Calculated properties

compound, symmetry, system, functional, volume [Å³ per atom]
GaAlPAs, R3m, -3% uniaxial strain along [0001], HSE, 21.2
KGaTe₂, I4̄2d, -, HISS, 36.3
V₂Pt₃Zn, P4/mmm, +1.5% uniaxial strain along [001], MS0, 13.9
W₂IrNi, Pmmm, -, HSE, 14.0
SrAgZn₂In, Imm2, -, r2SCAN+SOC, 22.7
GaIn₃As₄, P2/m, at 3 GPa, GGA-PBEsol, 21.1
NaK3Br4, Cmmm, -, MACE-MPA-0 (machine-learned potential), 35.2
La₄CuIn₃, Pmm2, +0.5% uniaxial strain along [010], HISS+SOC, 31.5
VIr₂Zn, P4/mmm, -1% biaxial strain in the (001) plane, AM05, 13.4
Ba₂RuN₂, I4/mmm, -, GGA-PBEsol, 22.0
YNiP2, I-4m2, -, TM, 16.3
BeCd₃Se₄, I4̄2m, -, vdW-DF3-opt2, 25.4
B₃N₂P, I4̄m2, +1.5% uniaxial strain along [100], AM05, 7.7
LiNO₂, Imm2, -, GGA-PBEsol, 10.1
Cs₃Bi₃Te₂SSe₃, Cm, -, r²SCAN, 36.2
CdHg3ZnSe5, R3m, -, GGA-PBEsol, 27.4